{"formula": "methylated amorphous SiO2 as a model for SiOCH, with 2.8 Si–CH3 nm⁻² and 1.4 OH nm⁻²", "case": "reaction RuCpEt(CO)2 → Ru(C5H5)Et(CO)* + CO (RuCpEt(CO)2 = dicarbonyl(cyclopentadienyl)(ethyl)ruthenium) at a full inhibitor layer of (dimethylamino)trimethylsilane (bound by SiMe3(NMe2) + H* → SiC3H9* + C2H7N; 0.7 per nm²), supercell area of 1.45 nm²", "xc": "optB88-vdW//r2SCAN+rVV10", "remark": "not checked against measurements; an unconfirmed saddle; one patch of a glass that a learned potential made; the slab may have a lower form", "ΔE‡ relative to the separated reactants [eV]": 1.46, "activation barrier relative to the adsorbed state [eV]": 2.30, "ΔE‡ shift of the TS level by the inhibitor (inhibited − uninhibited, best site on each) [eV]": 0.35}